* Ge on Zn's site with added H near the interface of amorphous HfO2 on amorphous InGaZn4O7, 2.3 Å into the amorphous InGaZn4O7 from interface 1: r2SCAN meta-GGA (remark: one site in one model; binding against interstitial H probably comes from the glass's unlike sites, not an attraction; not checked against measurements) binding energy of H relative to interstitial H at 5.8 Å into the amorphous InGaZn₄O₇, positive for bound, E_F at the a-InGaZn₄O₇ midgap 0.67 eV